ωB97M-V//PBE0-D3(BJ) run on gas-phase reaction Ti(CH3CH(CH3)O)4 → TiH(CH3CH(CH3)O)3 + CH3C(CH3)O (remark: not checked against measurements) finished: ΔHr(T = 298 K) = 193.8 kJ mol⁻¹
PBE0-D3(BJ)//ωB97X-D3(BJ) run on gas-phase formation of RhI(CO)₂ and SiH₂ClI from RhCl(CO)₂ and SiH₂I₂ via ligand exchange (remark: not checked against measurements) finished: ΔHr(T = 298 K) = -41.6 kJ mol⁻¹
RPBE//PBE0-D3(BJ) run on gas-phase reaction Al(Me-amd)(CH3)2 → Al(CH3)3 + CH3NCNCH3, Me-amd: N,N'-dimethylacetamidinate (remark: not checked against measurements) finished: ΔHr(T = 298 K) = 195.4 kJ mol⁻¹
rev-vdW-DF2//PBE0-D3(BJ) run on gas-phase reaction Mo((CH3)3CN)2(N(CH3)2)2 → Mo((CH3)3CN)2(CH3NCH2) + HN(CH3)2 (remark: not checked against measurements) finished: ΔHr(T = 298 K) = 211.0 kJ mol⁻¹